Calculated properties

When Ti1 Zr1 (P-6m2, #187) (3 + 3 superlattice) is calculated with DFT-PBEsol, the computed VBM–CBM gap is 0.0 eV.

When I4 In2 Sn1 (C2/m, #12) is calculated with MS-B86bl, the computed VBM–CBM gap is 1.8 eV.

We ran AM05 on Cu1 Mg1 Ti1 Zn1 (F-43m, #216) (+2% biaxial strain in the (110) plane) and found that its computed VBM–CBM gap is 0.0 eV.

When C3 Pb1 Si3 Sn1 (Pm, #6) is calculated with AM05, the computed VBM–CBM gap is 0.0 eV.

We ran LAK on Ac1 As4 K2 La1 Li4 (C2/m, #12) and found that its computed VBM–CBM gap is 1.5 eV.

When Bi5 O12 Sb1 W1 (P1, #1) is calculated with DSH, the computed VBM–CBM gap is 3.7 eV.

When Pt1 S3 Se1 Ti1 (P3m1, #156) (-0.8% biaxial strain in the (0001) plane) is calculated with HSE06+D3(BJ), the computed VBM–CBM gap is 0.6 eV.

When As2 Au2 Ba1 Ca1 (C2/m, #12) is calculated with hybrid DFT (HSE06), the computed VBM–CBM gap is 0.0 eV.